bare Co(0001) surface, trichloro(cyclopentadienyl)hafnium adsorbed, 0.84 nm² surface unit cell by transition-state theory on r2SCAN+rVV10 => Arrhenius activation energy of molecular desorption at 250 °C 2.08 eV, log10 of the desorption prefactor of the molecularly adsorbed species in s⁻¹ at 250 °C 18.2, base-10 logarithm of the rate constant for desorption of the intact molecule in s⁻¹ at 150 °C -6.6, base-10 logarithm of the rate constant for desorption of the intact molecule in s⁻¹ at 250 °C -1.8, base-10 logarithm of the rate constant for desorption of the intact molecule in s⁻¹ at 350 °C 1.4, base-10 logarithm of the rate constant for desorption of the intact molecule in s⁻¹ at 450 °C 3.7
non-crystalline HfO₂ with an areal fluorine density of 6.7 atoms nm⁻², tricarbonyl(trimethylenemethane)ruthenium adsorbed, 1.19 nm² surface unit cell by transition-state theory on optB88-vdW//r2SCAN+rVV10 (remark: not checked against measurements; one patch of a glass that a learned potential made; the slab has a lower form) => Arrhenius activation energy of molecular desorption at 250 °C 0.97 eV, base-10 logarithm of the rate constant for desorption of the intact molecule in s⁻¹ at 150 °C 6.1, base-10 logarithm of the rate constant for desorption of the intact molecule in s⁻¹ at 250 °C 8.3, base-10 logarithm of the rate constant for desorption of the intact molecule in s⁻¹ at 350 °C 9.8, base-10 logarithm of the rate constant for desorption of the intact molecule in s⁻¹ at 450 °C 10.9
non-crystalline InGaZnO₄ with 6.9 surface OH groups per square nanometer, bis(cyclopentadienyl)ruthenium adsorbed, 1.16 nm² surface unit cell by transition-state theory on optB88-vdW//r2SCAN+rVV10 (remark: not checked against measurements; one patch of a glass that a learned potential made; the slab has a lower form) => Arrhenius activation energy of molecular desorption at 250 °C 0.95 eV, base-10 logarithm of the rate constant for desorption of the intact molecule in s⁻¹ at 150 °C 5.2, base-10 logarithm of the rate constant for desorption of the intact molecule in s⁻¹ at 250 °C 7.4, base-10 logarithm of the rate constant for desorption of the intact molecule in s⁻¹ at 350 °C 8.8, base-10 logarithm of the rate constant for desorption of the intact molecule in s⁻¹ at 450 °C 9.9
amorphous MoO₃ slab with a surface OH density of 4.1 per nm², modeling the native oxide on molybdenum, bis(ethylcyclopentadienyl)ruthenium adsorbed on a full inhibitor layer of pyridine (bound by pyridine → C5H4N* + H*; 2.0 per nm²), less one molecule per cell,, 1.46 nm² surface unit cell by transition-state theory on rev-vdW-DF2//r2SCAN+rVV10 (remark: not checked against measurements; one patch of a glass that a learned potential made; with estimated vibrations) => Arrhenius activation energy of molecular desorption at 250 °C 0.72 eV, base-10 logarithm of the rate constant for desorption of the intact molecule in s⁻¹ at 150 °C 9.6, base-10 logarithm of the rate constant for desorption of the intact molecule in s⁻¹ at 250 °C 11.3, base-10 logarithm of the rate constant for desorption of the intact molecule in s⁻¹ at 350 °C 12.4
bare TaN(100), cubic phase, distorted, MoO2Cl2 adsorbed on a full inhibitor layer of pyridine (bound by pyridine → C5H4N* + ½ H2; 5.2 per nm²), less one molecule per cell,, 1.54 nm² surface unit cell by transition-state theory on r2SCAN+rVV10 (remark: not checked against measurements; the ideal slab's distortion is peculiar to this cell; with estimated vibrations) => Arrhenius activation energy of molecular desorption at 400 °C 3.57 eV, log10 of the desorption prefactor of the molecularly adsorbed species in s⁻¹ at 400 °C 19.8, base-10 logarithm of the rate constant for desorption of the intact molecule in s⁻¹ at 250 °C -14.7, base-10 logarithm of the rate constant for desorption of the intact molecule in s⁻¹ at 400 °C -7.0, base-10 logarithm of the rate constant for desorption of the intact molecule in s⁻¹ at 550 °C -2.1
clean TiN (100) facet, tris(cyclopentadienyl)lanthanum adsorbed on a full inhibitor layer of aniline (bound by aniline → C6H6N* + ½ H2; 4.5 per nm²), less one molecule per cell,, 1.78 nm² surface unit cell by transition-state theory on rev-vdW-DF2//r2SCAN+rVV10 (remark: not checked against measurements; with estimated vibrations) => Arrhenius activation energy of molecular desorption at 250 °C 0.74 eV, base-10 logarithm of the rate constant for desorption of the intact molecule in s⁻¹ at 150 °C 8.7, base-10 logarithm of the rate constant for desorption of the intact molecule in s⁻¹ at 250 °C 10.4, base-10 logarithm of the rate constant for desorption of the intact molecule in s⁻¹ at 350 °C 11.6
α-cristobalite SiO2(101) with 4.9 NH2 per nm², MoOCl4 adsorbed, 1.63 nm² cell by transition-state theory on optB88-vdW//r2SCAN+rVV10 (remark: not checked against measurements; the slab has a lower form; the surface is metastable, as it has a lower form) => Arrhenius activation energy of molecular desorption at 250 °C 1.20 eV, base-10 logarithm of the rate constant for desorption of the intact molecule in s⁻¹ at 150 °C 3.3, base-10 logarithm of the rate constant for desorption of the intact molecule in s⁻¹ at 250 °C 6.0, base-10 logarithm of the rate constant for desorption of the intact molecule in s⁻¹ at 350 °C 7.9, base-10 logarithm of the rate constant for desorption of the intact molecule in s⁻¹ at 450 °C 9.2
bare W(110), (cyclopentadienyl)tris(dimethylamido)hafnium adsorbed on a full inhibitor layer of (dimethylamino)dimethyl(octyl)silane (bound by SiMe2(nOct)(NMe2) → SiC11H26N* + CH3*; 1.3 per nm²), less one molecule per cell,, 1.48 nm² cell by transition-state theory on optB88-vdW//r2SCAN+rVV10 (remark: not checked against measurements; the inhibitors move aside, over an unknown barrier; with estimated vibrations) => Arrhenius activation energy of molecular desorption at 250 °C 1.97 eV, base-10 logarithm of the rate constant for desorption of the intact molecule in s⁻¹ at 150 °C 0.5, base-10 logarithm of the rate constant for desorption of the intact molecule in s⁻¹ at 250 °C 5.0, base-10 logarithm of the rate constant for desorption of the intact molecule in s⁻¹ at 350 °C 8.0